DFT results

| Compound | Symmetry | System | experimental value | Method | Rigidity modulus [GPa] | Young's modulus (Y) [GPa] |
|---|---|---|---|---|---|---|
| TbNiSi2 | Cmcm | - | - | PBE | 65.7 | 167 |
| rhombohedral Ca₃C₆ICl₅ | R3m | - | - | r2SCAN+rVV10 | 23 | 58 |
| monoclinic WRe₂Ni₂Os | P2₁/m | - | - | r2SCAN | 134 | 353 |
| rhombohedral EuCuO₂ | R3̄m | - | - | r2SCAN | 27 | 76 |
| Ta6AlSn | Pm-3 | - | - | PBE | 27 | 76 |
| ilmenite-type silver bismuthate | - | - | - | r2SCAN | 11 | 33 |
| IrPt8 | R-3 | no spin | - | r2SCAN | 73.5 | 203 |
| trigonal YGaWO₆ | P312 | - | - | r2SCAN | 70 | 185 |
| hexagonal CeIr₂B | P6₂22 | - | - | PBE | 35 | 98 |
| trigonal Na₂NiC₂ | P3̄m1 | - | - | r2SCAN+rVV10 | 24 | 64 |
| K6Mg5(CO3)8 | R-3m | - | - | r2SCAN+rVV10 | 25 | 67 |
| triclinic CaZrSiO₅ | P1̄ | - | - | r2SCAN | 67 | 168 |
| monoclinic YNi₂B₂ | C2/c | - | - | PBE | 69 | 181 |
| ScRu2Si | Fm-3m | - | - | r2SCAN | 77 | 207 |
| cubic NaVReO₆ | F4̄3m | - | - | PBE | 107 | 267 |
| trigonal CaMg₂P₂ | P3̄m1 | - | - | r2SCAN | 45.8 | 110 |
| ferroelectric lithium tantalate | - | - | shear modulus = 92.02 GPa (trigonal, 298 K, Hill average of single-crystal elastic constants), Young's modulus = 200 GPa (approximate value) | r2SCAN | 92.7 | 226 |
| monoclinic RbNiO₂ | C2/m | - | - | r2SCAN+rVV10 | 17 | 45 |
| tetragonal NaGaTe₂ | I4/mcm | - | - | r2SCAN+rVV10 | 10 | 28 |
| tetragonal HgCd₂F₆ | I4/mmm | - | - | r2SCAN | 29 | 80 |
| NiAs-type palladium antimonide | - | - | - | r2SCAN | 33 | 91 |
| tetragonal CaPd₂AuBi | P4/nmm | - | - | r2SCAN | 25 | 69 |
| PbEu2SnTe4 | P4/mmm | - | - | r2SCAN | 22.6 | 57 |
| cubic NiCu₃ | Pm3̄m | - | - | r2SCAN | 58 | 158 |
| hexagonal VIr₃ | P6₃/mmc | - | - | PBE | 201.5 | 500 |
| hexagonal Mg₇Bi | P6̄m2 | - | - | PBE | 13 | 36 |
| monoclinic TiSnO₄ | P2/c | - | - | r2SCAN | 97 | 253 |
| cubic YMgAu₂ | Fm3̄m | - | - | r2SCAN | 18 | 50 |
| monoclinic magnesium metavanadate (MgV₂O₆) | C2/c | - | - | r2SCAN | 33.7 | 85 |
| trigonal Ba₂RhIrN₂ | P3̄m1 | - | - | r2SCAN+rVV10 | 27 | 72 |
| hexagonal LiGdIn | P6₃/mmc | - | - | r2SCAN | 28.7 | 71 |
| triclinic BiAl₂AsO₆ | P1̄ | - | - | r2SCAN+rVV10 | 37.4 | 91.9 |